Crystal; Symmetry; Theory; Formation energy [eV per atom]
Fe2Y3Ge4; #12; r²SCAN; -0.7
AlRuCoCr; #216; r²SCAN; -0.3
PuCuBaSe3; #63; r2SCAN+rVV10; -1.7
C9H11CdCl2NO6; #2; r2SCAN+rVV10; -0.6